{"compound": "ZrNbMo", "space_group": "Imma, #74", "method": "WC", "near-Fermi-level density of states (DOS, window half-width ≈ 0.2 eV) [states/eV per atom]": 1.055}
{"compound": "AgGeNO", "space_group": "Pmc2₁, #26", "method": "MACE-MPA-0 (machine-learned potential)", "formation energy from the elements [eV per atom]": -0.50}
{"compound": "NaGaAs", "space_group": "C2/m, #12", "system": "+2.25% shear strain between [001] and [010]", "method": "PET-MAD-S 1.6 (machine-learned potential)", "lowest optical phonon frequency at Γ (imaginary shown as negative) [cm⁻¹]": 84.03}
{"compound": "Re₄S₄Te₃Se", "space_group": "R3m, #160", "system": "+1% biaxial strain in the (0001) plane", "method": "PBEsol", "volume per atom [Å3/atom]": 20.7}